Computed values

r2SCAN+rVV10 run on RhSr₃P₂ [Pnma] finished: enthalpy of formation = -1.04 eV/atom